Simulation summary

## LiBa₃RuIrO₉ in No. 186
r2SCAN results
hole effective density of states (Nv) at room temperature: 2.4e+20 per cm³
separation of the two highest valence bands in the VBM spin channel: 0.01 eV
splitting between the highest spin-up and highest spin-down valence states: 0.28 eV

## CaNi₂O₄ in No. 57
r2SCAN+U results
hole effective density of states (Nv) at room temperature: 2.7e+19 per cm³
separation of the two highest valence bands in the VBM spin channel: 0.01 eV
splitting between the highest spin-up and highest spin-down valence states: 0.29 eV

## KVMo2O8 in C2/c
r2SCAN+U results
hole effective density of states (Nv) at room temperature: 6.7e+20 per cm³
separation of the two highest valence bands in the VBM spin channel: 0.00 eV
splitting between the highest spin-up and highest spin-down valence states: 2.15 eV

## Na5MnI8 in Cmmm
r2SCAN+U+rVV10 results
hole effective density of states (Nv) at room temperature: 3.6e+20 per cm³
separation of the two highest valence bands in the VBM spin channel: 0.13 eV
splitting between the highest spin-up and highest spin-down valence states: 0.18 eV

## Eu₆SeO₁₂ in No. 148
r2SCAN results
hole effective density of states (Nv) at room temperature: 5.8e+20 per cm³
separation of the two highest valence bands in the VBM spin channel: 0.01 eV
splitting between the highest spin-up and highest spin-down valence states: 1.12 eV

## Li₅Fe₃O₂F₁₀ in No. 1
r2SCAN+U results
hole effective density of states (Nv) at room temperature: 1.7e+20 per cm³
separation of the two highest valence bands in the VBM spin channel: 0.88 eV
splitting between the highest spin-up and highest spin-down valence states: 0.18 eV

## CsSrVI₆ in No. 5
r2SCAN+U+rVV10 results
hole effective density of states (Nv) at room temperature: 1.8e+20 per cm³
separation of the two highest valence bands in the VBM spin channel: 0.01 eV
splitting between the highest spin-up and highest spin-down valence states: 0.10 eV

## KNa₂IrO₄ in No. 82
r2SCAN results
hole effective density of states (Nv) at room temperature: 9.7e+20 per cm³
separation of the two highest valence bands in the VBM spin channel: 0.00 eV
splitting between the highest spin-up and highest spin-down valence states: 0.80 eV